Simulation summary

formula; space group; case; functional; remark; result
fluorinated α-Al2O3(0001), with 15.3 F per nm²; -; reaction Al(hfac)* + F* + Hhfac(g) → Al(hfac)2* + HF(g) at a top Al atom (originally bonded to 3 O and 3 F), 1.37 nm² cell; rev-vdW-DF2//r2SCAN+rVV10; "not checked against measurements; a state may be metastable"; reaction energy ΔE for taking up the ligand -0.04 eV
the reaction Mo(C6H6)2* → Mo(cyclo[CCHCHCHCHCH])(C6H6)* + H* on Mo(110) precovered with 11.4 O per nm²; -; 1.75 nm² cell; harmonic transition-state theory on rev-vdW-DF2; "this method missed its lab check on clean surfaces' barriers; the layer has a lower arrangement that the search missed; the barrier may be too high, as the path starts above the reactants' lowest state; the layer rearranges into a higher form than its reference, and a lower one may exist"; log10 of the reactive uptake coefficient at 300 °C, excluding site blocking by the layer 0.0
amorphous InGaZnO₄ (a-InGaZnO₄); -; "Ga atom (bonded to 4 O; to 5 O without the defect; 2.15 Å from the defect) at an O vacancy (charge +2; the missing O was bonded to 2 Ga and 1 Zn; nearest metals Ga at 2.1 Å, Zn at 2.2 Å, Ga at 2.6 Å, Zn at 3.0 Å and In at 3.2 Å)"; HSE06 on r2SCAN geometries; "such values missed their lab check; a learned potential made the glass"; ⁷¹Ga C_Q -14.3 MHz
tetragonal SrTiO₃; -; vacant Sr site complexed with a H interstitial, charge 0, spin 1/2, about C1 symmetry, nucleus: Sr with 12 O at 2.56 to 2.93 Å, 2.93 Å from the atom with the most spin; PBEsol on HSE06 geometries; "this charge is never the stable one; some of the distortion may be the host's own"; "electric quadrupole coupling constant of strontium-87 14.3 MHz; site spin magnetisation (Voronoi-cell integration) -0.001 electrons"
Si(100)-(2×1) with every dimer capped by one OH and one H, the OH groups aligned on one side of the row; -; "surface Si atom (bonded to O and 2 Si, and to O of the adsorbate; 1.4 Å below the adsorbate-free surface's top heavy atom) beside reacted EtCOOH (inserted into a surface Si-Si bond), adsorbed at an areal density of 0.85/nm²"; PBEsol ΔSCF on r2SCAN+rVV10 geometries; other products may be lower; "Si 2p3/2 BE (vs. E_vac of the adsorbate-free surface, one-point calibration to experiment) 105.24 eV; Si 2p3/2 BE shift from the substrate signal 1.53 eV"
cubic As1 Ga1; No. 216; Si on Ga's site at the coherent twin boundary on (111), rotation-type twin, net charge +1, vs. the equivalent bulk site on whichever side of the polar fault is lower in energy; PBEsol on rescaled r2SCAN geometries (VASP); "not checked against measurements; uncertain by about 0.005 eV from the potential step across the fault"; "relative defect energy ΔE at a hexagonal (h) site 1.2 Å from the fault mid-plane towards the anion-polar face 0.001 eV; site energy at 2.0 Å from the fault center toward the cation face (cubic stacking) -0.019 eV"
clean Ru(0001) surface; -; "reaction Ru(EtCp)2 → C14H17Ru* + H* (by C-H scission; Ru(EtCp)2 = bis(ethylcyclopentadienyl)ruthenium) at a full inhibitor layer of hexafluoroacetylacetone (enol) (bound by Hhfac → C5HO2F6* + ½ H2; 2.5 per nm²), less one molecule per cell,, 1.57 nm² of surface per supercell"; optB88-vdW//r2SCAN+rVV10; not checked against measurements; "E_TS relative to the separated reactants -1.05 eV; E_a from the adsorbed state 0.26 eV; ΔE_TS, inhibited minus uninhibited surface, each at its best site 0.62 eV; ΔE, separated reactants → adsorbed products -1.42 eV"
Cl-loss channel forming ZrCl₃(PH₃)⁻ in DEA to gaseous ZrCl₄(PH₃); -; -; PBE0-D3(BJ)//ωB97X-D3(BJ); not checked against measurements; thermochemical threshold at 0 K 3.17 eV